DFT results

1. monoclinic Y6SnGe2Te3 (space group C2/m): r2SCAN+rVV10 first-neighbor distance r(Y–Ge) 2.89 angstrom, first-neighbor distance r(Y–Sn) 3.01 angstrom, first-neighbor distance r(Y–Te) 3.09 angstrom
2. orthorhombic Eu(NH3)(BH4)2 (space group Pnma): DFT (r2SCAN) first-neighbor distance r(N–H) 1.02 angstrom, first-neighbor distance r(H–B) 1.21 angstrom, first-neighbor distance r(H–Eu) 2.45 angstrom
3. tetragonal Mg2Ni5ZnB2 (space group P4/mbm): DFT (r2SCAN) first-neighbor distance r(Ni–B) 2.03 angstrom, first-neighbor distance r(Mg–B) 2.46 angstrom, first-neighbor distance r(Ni–Zn) 2.48 angstrom
4. orthorhombic La5Bi (space group Cmmm): DFT (r2SCAN) first-neighbor distance r(La–Bi) 3.56 angstrom, minimum La–La interatomic distance 3.56 angstrom